Computed values

formula & system & functional & remark & E$_{seg}$ vs. substitutional solute in bulk WSi$_2$ (E$_{seg}$ < 0: segregation favored) [eV] \\
\hline
W_Si substitutional defect at the coincidence-site interface of tetragonal-phase WSi$_2$(110) and Ti-terminated TiN(111) & substituting on the most compressed Si site, one antisite atom per 0.71 nm², matched at 4:9 surface cells, rotated by 0.2°, TiN strained by 1.2% and 0.4% & r²SCAN & not checked against measurements; an idealized interface, with no sites tried inside the TiN & -1.15 \\
Cu substituting for Si at the (114)[1-10] symmetric tilt grain boundary in C11b WSi2 & substituting for Si 1.7 Å from the boundary plane, one solute atom per 0.82 nm² & r²SCAN & not checked against measurements & -0.86 \\